formula & symmetry & case & theory & remark & result \\
\hline
beta-Si3N4 (0001) with 6.0 OH and 6.0 NH groups per nm² & - & reaction O-H* + MoO2Cl2 → O-MoO2Cl* + HCl at a full inhibitor layer of bis(dimethylamino)dimethylsilane (bound by SiMe2(NMe2)2 + H* → SiC4H12N* + C2H7N; 2.0 per nm²), less one molecule per cell,, 1.50 nm² cell & optB88-vdW//r2SCAN+rVV10 & not checked against measurements; the slab has a lower form & transition-state energy (relative to the separated reactants) 0.01 eV; activation barrier (from the adsorbed state) 0.99 eV; reaction energy (from the separated reactants to the adsorbed products) -0.75 eV; reaction energy (from the separated reactants to the separated products) -0.19 eV \\
rutile TiO2 & P42/mnm & Ga on Ti's site & r2SCAN with HSE06 band edges + a polaron self-interaction correction & a charge may not be stable; the host's gap is unsure; the carriers probably lie mostly on the host's atoms; this method missed its lab check & transition level above valence band (+1/0) 0.07 eV; transition level below conduction band (+1/0) 3.30 eV; transition level above valence band (0/-1) 0.14 eV; transition level below conduction band (0/-1) 3.24 eV \\